First-principles data

transition-state theory on rev-vdW-DF2//r2SCAN+rVV10 (no better than guessing on published processes) predicts that the initial uptake of tetrakis(dimethylamido)hafnium after the inhibitor hexafluoroacetylacetone (enol) (100 Pa; a full layer wherever it stays) on bare W(110) versus amorphous Si3N4 with 4.3 NH2 and 4.3 NH per nm² (precursor at 10 Pa) (remark: this method missed its lab check on sticking probabilities; first steps on ideal surfaces, not a film's selectivity; one patch of a glass that a learned potential made; the slab has a lower form; this approach missed its lab check on selectivity; uptake on Si3N4 may be too low; uptake on W(110) is rough) has a log10 of the ratio of the uptake rate on W(110) to that on Si3N4 at 150 °C of 24.6, a log10 of the ratio of the uptake rate on W(110) to that on Si3N4 at 250 °C of 19.9 and a log10 of the ratio of the uptake rate on W(110) to that on Si3N4 at 350 °C of 16.7.